CCSD(T)//PBE0-D3(BJ) run on the gas-phase reaction Al(C2H5)2(EtCp) → Al(cyclo[C(CH2)CHCHCHCH])(C2H5)2 + CH3 (remark: not checked against measurements) finished: reaction enthalpy at 298 K = 316.0 kJ/mol
RPBE run on the Σ21 (541)[-111] symmetric tilt grain boundary in CsCl-type NiAl (remark: not checked against measurements) finished: work of separation = 2.13 J/m²
rev-vdW-DF2 run on reaction Ni(tmeda)Cl2* + H* → Ni(tmeda)Cl* + HCl* on Si-terminated NiSi2(111), tmeda: tetramethylethylenediamine (remark: this method puts whole depositions too far uphill) finished: reaction energy (each species adsorbed separately) = -0.39 eV
r2SCAN+rVV10 run on clean (111) surface of Pd, reaction SiMe3(NMe2) → SiMe3* + NMe2* (dissociative adsorption), 1.05 nm² surface cell (remark: this method missed its lab check on barriers; r2SCAN+rVV10's magnetism here may be an artefact) finished: activation barrier (from the adsorbed state) = 1.23 eV, transition-state energy (relative to the separated reactants) = -0.28 eV, reverse barrier = 0.66 eV, overall barrier (largest rise from any state to a later one) = 1.23 eV
HISS run on H_i point defect near the interface of a-Hf0.5Zr0.5O2 on a-SiO2, depth of 4.5 Å in amorphous Hf0.5Zr0.5O2 from interface 1, 1 O neighbor(s) in charge state +2, 1 Hf and 1 Zr neighbor(s) in charge state -2 (remark: one site in one model; a metastable level in HSE06; the glass itself may hold the carrier; the H stays a proton, with its electrons on the stack's own atoms; the same calculation in HSE06 missed its lab check) finished: transition level above valence band of amorphous Hf0.5Zr0.5O2 (+1/0) = 5.98 eV
HSE06 (relaxed in HSE06) run on interstitial O in amorphous In-Ga-Zn oxide (In:Ga:Zn = 1:4:1), at a site where it rests at charge 0 as a peroxide ion, with O bonded to Ga at 1.95 Å, Ga at 2.09 Å, and O bonded to Ga at 1.92 Å, Ga at 1.96 Å (remark: a learned potential made the glass; not checked against measurements, and a related check on crystals missed; one site in one model) finished: effective correlation energy U = -0.34 eV
r2SCAN+rVV10 run on O on N's site beside a vacancy of N in free-standing monolayer h-BN finished: most stable charge with Fermi level in mid gap = 0.00 e
r2SCAN run on oxygen vacancy in TaN(001)/amorphous SiO2/TaN(001) capacitor stack with 4.0 nm⁻² of additional oxygen, site in the amorphous SiO2 film with 2 Si bonds, 8.0 Å from the electrode's outermost plane at interface 2, 8.0×10¹³ cm⁻² (remark: one site in one model) finished: charge state at the electrode's Fermi level = 0.00 e, shortest distance across the vacancy, Si-Si = 2.31 Å
r2SCAN run on Ni-terminated δ-Ni2Si(001) with a flat, clean surface, (Si) subsurface layer 0.38 Å below the top layer as cut, p(1×1) cell finished: relaxation of the top interlayer spacing (negative if it contracts) = -41.5 %
ωB97M-V//PBE0-D3(BJ) run on gas-phase reaction Sn(OMe)4 + HF → SnF(OMe)3 + MeOH (remark: not checked against measurements) finished: reaction enthalpy at 298 K = -33.8 kJ/mol, Gibbs energy of reaction at 298 K and 1 bar = -41 kJ/mol, Gibbs energy of reaction at 500 K and 1 bar = -48 kJ/mol, Gibbs energy of reaction at 700 K and 1 bar = -54 kJ/mol
ωB97M-V//ωB97X-D3(BJ) run on gas-phase dissociation Ti(OiPr)⁻ → Ti⁻ + OiPr (remark: not checked against measurements) finished: dissociation energy at 0 K = 4.61 eV
transition-state theory on HSE06-D3(BJ)//r2SCAN+rVV10 run on amorphous HfO2 surface bearing 6.7 OH groups per nm², reaction C5H9O2* + H* → tBuCOOH at a full inhibitor layer of pivalic acid (bound by tBuCOOH + OH* → C5H9O2* + H2O; 3.3 per nm²), 1.19 nm² supercell (remark: r2SCAN+rVV10 missed its lab check on layers' densities and losses; from a constrained structure, not a true saddle; one patch of a glass that a learned potential made; with estimated vibrations) finished: log10 of the net rate per site in s⁻¹, ignoring competing reactions (150 °C) = -9.2, log10 of the net rate per site in s⁻¹, ignoring competing reactions (250 °C) = -3.8, log10 of the net rate per site in s⁻¹, ignoring competing reactions (350 °C) = -0.2, log10 of the net rate per site in s⁻¹, ignoring competing reactions (450 °C) = 2.3
HSE06 run on 2H-WSe2, chromium incorporated on the tungsten sublattice (Cr_W) finished: distance from the Cr atom to its nearest neighbour, Se (charge 0) = 2.45 Å, displacement of the Cr atom from the lattice site (charge 0) = 0.01 Å, distance from the Cr atom to its nearest neighbour, Se (charge -1) = 2.45 Å, displacement of the Cr atom from the lattice site (charge -1) = 0.11 Å
PBE0-D3(BJ) on r2SCAN+rVV10 geometries run on organosilicate glass (SiCOH) with one methyl group to each Si (modelled as Si22C22O33H66), reaction Si-CH3 + HCl → Si-Cl + CH4 of one molecule with one Si-CH3 bond, at one 1.84 Å bond picked as typical, with the attacked Si bonded to 3 O and 1 C, and the leaving C to 3 H and 1 Si at angles of 109°, 112° and 112° to the bond (remark: barely checked against measurements; the glass is a bond-switching model; probably about 0.2 eV too low, to judge by coupled cluster on molecules) finished: transition-state energy (relative to the free gas and the empty glass) = 1.71 eV, activation barrier (from the molecule's lowest state beside the bond) = 2.20 eV
transition-state theory on r2SCAN+rVV10 with PBEsol's prefactor run on lone copper adatom at a B step on Cu(111) whose edge has ruthenium in every second site (remark: this method missed its lab check on barriers; the added element's arrangement is assumed; only a scale, as the barrier is under 3 kT) finished: rate per path of hopping on the terrace (25 °C) = 2.7e+11 s⁻¹, rate per path of hopping on the terrace (100 °C) = 3.9e+11 s⁻¹, rate per path of hopping on the terrace (250 °C) = 6.2e+11 s⁻¹, rate per path of hopping on the terrace (400 °C) = 7.9e+11 s⁻¹
r2SCAN+rVV10 run on bare Ru(0001) slab, surface Ru atom (bonded to 9 Ru, and to W of the adsorbate; 0.1 Å below the adsorbate-free surface's top heavy atom) beside intact adsorbed WCl5, surface coverage 0.99 nm⁻² (remark: at best metastable, as a reacted form is lower) finished: shortest bond length Ru-Ru = 2.52 Å, longest bond length Ru-Ru = 2.74 Å, bond length Ru-W (to the adsorbate) = 2.47 Å
HISS run on near-interface N dangling bond in Al2O3/Al0.25Ga0.75N(0001) with two N-Ga back bonds and one N-Al back bond, 1.3 Å inside Al0.25Ga0.75N from interface 2 between its (000-1) N face and Al2O3, Fermi level at the Al0.25Ga0.75N valence band maximum, H2 molecule as reference (remark: one site in one model; not checked against measurements) finished: formation energy from the H-passivated site (charge 0) = 2.57 eV, formation energy from the H-passivated site (charge -1) = 4.58 eV
r2SCAN+rVV10 run on a 5-atom Pd cluster on bare β-Mo2N(001), unreacted with the surface (remark: this method missed its lab check; the slab's magnetism may be an artefact) finished: energy of the heaped or upright form less the flat-lying form = 2.08 eV
HSE06 ΔSCF on r2SCAN+rVV10 geometries run on hydroxylated α-cristobalite SiO2(101) (single silanols, 4.9 OH/nm²), C atom (in C8H13HfO; bonded to 3 H and O) of the adsorbed product of the step O-H* + Hf(MeCp)2Me(OMe) → O-Hf(MeCp)Me(OMe)* + MeCpH, surface coverage 0.61 nm⁻² (remark: not checked against measurements; the product may have lower forms) finished: core-level C 1s binding-energy shift (relative to C bonded to 3 H and O in gaseous Hf(MeCp)2Me(OMe)) = 0.22 eV
PBEsol on rescaled r2SCAN geometries run on Rh (space group Fm-3m), free-standing (110) slab, 0.67 nm thick,, 5 atomic layers thick, top surface covered by an ordered fluorine overlayer at 9.8 atoms nm⁻² (remark: functionals differ widely on its moments) finished: largest atomic magnetic moment = 0.00 μB
rev-vdW-DF2 run on SiHCl_ads on molybdenum (321) finished: shortest bond from adsorbate Si to surface Mo = 2.52 Å, shortest bond from adsorbate H to surface Mo = 1.87 Å, Si-H bond length within the adsorbate = 1.70 Å, Si-Cl bond length within the adsorbate = 2.14 Å
r2SCAN+rVV10 run on otherwise H-covered Si(001)-2×1, band of the antisymmetric deformation of CH3 bonded to Si (2 modes per cell) at the reacting site after the step SiH3CH3(g) → SiH2CH3* + H* (at the two atoms of one dimer (bare Ge and bare Ge)), 2.4 nm² cell (remark: the product may have lower forms) finished: harmonic wavenumber (intensity-weighted mean) = 1436 cm-1, harmonic wavenumber with D in place of H = 1036 cm-1
PW6B95-D3(BJ)//ωB97X-D3(BJ) run on gas-phase reaction Al(CH3CH(CH3)O)(CH3)2 + Si(NH2)(OSiH3)3 → Al(NHSi(OSiH3)3)(CH3)2 + CH3CH(CH3)OH, second reactant: a molecular model of an amino group on oxide; surface modeled: silicon oxynitride (remark: not checked against measurements; the pair has a much lower bound form, so the molecule may stay on the site instead; the new group bends back onto the metal, which a surface may not allow) finished: reaction enthalpy at 298 K = 21.1 kJ/mol
LAK ΔSCF on r2SCAN geometries run on Ga2O3 in the amorphous phase, hydroxyl's O at an O vacancy holding two H (charge +2) (remark: a learned potential made the glass; without the cell's charged background, about 0.2 eV higher per unit of positive charge) finished: core-level O 1s binding-energy shift (relative to its element's mean in the defect-free film, mean over 4 sites) = 1.40 eV, core-level O 1s binding-energy shift (relative to its element's mean in the defect-free film, lowest of 4 sites) = 1.18 eV, core-level O 1s binding-energy shift (relative to its element's mean in the defect-free film, highest of 4 sites) = 1.73 eV